DFT results

crystal & system & functional & remark & result \\
\hline
Mo Σ7 (321)[$\bar{1}$11] symmetric tilt GB (bcc) containing Zn & most compressed Mo substitutional site, solute coverage 1/0.93 nm⁻² & r²SCAN & this method missed its lab check & impurity segregation energy with respect to the substitutional position in bulk Mo (negative = attractive) -0.70 eV \\
amorphous Si$_{2}$N$_{2}$O with surface coverages of 1.7 nm⁻² for NH$_{2}$, 3.4 nm⁻² for OH and 3.4 nm⁻² for NH & reaction O-[C3H9Si]* + HfCl4 → O-HfCl3* + [C3H9Si]Cl at a full inhibitor layer of (dimethylamino)trimethylsilane (bound by SiMe3(NMe2) + H* → SiC3H9* + C2H7N; 2.5 per nm²), less one molecule per cell,, supercell area of 1.18 nm² & r2SCAN+rVV10 & not checked against measurements; its edge-sharing tetrahedra may be unusually reactive; one patch of a glass that a learned potential made; the slab has a lower form & E$_{TS}$ relative to the separated reactants 0.54 eV; activation barrier relative to the adsorbed state 1.68 eV; reaction energy with the products still adsorbed, referenced to the separated reactants -0.76 eV; overall reaction energy, separated reactants to separated products -0.29 eV \\
protolytic elimination of H2 from SiH2Cl2 + (CH3)2NNH2 to form SiHCl2NHN(CH3)2 in the gas phase & - & r2SCAN-D4//ωB97X-D3(BJ) & the same calculation in ωB97M-V missed its lab check on activation energies & activation enthalpy at 298 K relative to the separated reactants on the singlet surface 120.9 kJ mol⁻¹ \\
AlHMe2 adsorbed on TiN(111), with a full layer of NH in the places of the next N & not dissociated, surface concentration 1.08E14 cm-2 & vdW-DF2 & an idealized termination; at best metastable, as a reacted form is lower in r2SCAN+rVV10 & closest bonding distance of adsorbate Al to surface N 2.10 Å \\